DFT results

monoclinic Cd$_{5}$STe$_{3}$Se in Cm / DFT-PBEsol / formation energy per atom: -0.3 eV per atom
orthorhombic ZrTi$_{3}$Fe$_{4}$H$_{4}$ in Fmm2 / PET-OMat-S (machine-learned potential) / formation energy per atom: -0.3 eV per atom
tetragonal Mg$_{2}$LaInSi in I4mm / AM05 (remark: doubtful: it includes the strain energy of another functional's geometry) / formation energy per atom: -0.4 eV per atom
orthorhombic La$_{3}$Al$_{4}$ in Immm / DFT-PBEsol / formation energy per atom: -0.4 eV per atom
tetragonal Y$_{3}$PSb$_{2}$ in I4/mmm / DFT-HSE06 (remark: doubtful: it includes the strain energy of another functional's geometry) / formation energy per atom: -1.5 eV per atom
cubic Ba$_{3}$CaO$_{4}$ in Pm$\bar{3}$m / DFT-HSE06 / formation energy per atom: -2.5 eV per atom
hexagonal ScTaN$_{2}$ in P6$_{3}$/mmc / DFT-r2SCAN / formation energy per atom: -1.9 eV per atom
CaPb3Ag4Bi4 in Cm / MACE-MPA-0 (machine-learned potential) / formation energy per atom: -0.1 eV per atom
hexagonal Sc$_{6}$PdSi$_{2}$ in P$\bar{6}$2m / DFT-r2SCAN / formation energy per atom: -0.6 eV per atom
rhombohedral Ta$_{3}$C$_{2}$ in R$\bar{3}$m / PET-OMat-S (machine-learned potential) / formation energy per atom: -0.7 eV per atom
tetragonal La$_{2}$Au$_{4}$CuGa$_{3}$ in P$\bar{4}$m2 / DFT (LDA) / formation energy per atom: -0.7 eV per atom
Y2Zn6Ge3 in P-62m / DFT-r2SCAN / formation energy per atom: -0.4 eV per atom
monoclinic Ga$_{2}$AlAsS$_{3}$ in Cm / MACE-MPA-0 (machine-learned potential) / formation energy per atom: -0.6 eV per atom
rhombohedral CuIrS$_{2}$ in R$\bar{3}$m / DFT-r2SCAN / formation energy per atom: -0.4 eV per atom
BaYAgTe3 in Cmcm / PET-OMat-S (machine-learned potential) / formation energy per atom: -1.3 eV per atom
CrRh2 in I41/amd / vdW-DF (remark: doubtful: it includes the strain energy of another functional's geometry) / formation energy per atom: 0.0 eV per atom
rhombohedral Ca$_{3}$Ni$_{7}$SiGe in R3m / TM / formation energy per atom: -0.3 eV per atom
monoclinic Ag$_{2}$In$_{2}$Se$_{3}$S in Pc / MS1 (remark: doubtful: it includes the strain energy of another functional's geometry) / formation energy per atom: -0.4 eV per atom
trigonal Hf$_{2}$Ni$_{4}$ZnAl in P$\bar{3}$m1 / DFT-r2SCAN / formation energy per atom: -0.5 eV per atom
monoclinic CdAl$_{4}$Sb$_{3}$AsSe in Pm / MACE-MPA-0 (machine-learned potential) / formation energy per atom: -0.3 eV per atom
triclinic Ag$_{2}$B$_{2}$TeSe$_{3}$ in P1 / DFT (LDA) (remark: doubtful: it includes the strain energy of another functional's geometry) / formation energy per atom: 0.1 eV per atom
Cu8Ge in I4/mmm / MACE-MPA-0 (machine-learned potential) / formation energy per atom: 0.0 eV per atom
InGa3PAs3 in R3m / PET-MAD-S 1.6+D3(BJ) (machine-learned potential) / formation energy per atom: -0.4 eV per atom
orthorhombic MnCu$_{5}$Ge$_{2}$ in Amm2 / DFT-HSE06 (remark: not the ground state) / formation energy per atom: 0.0 eV per atom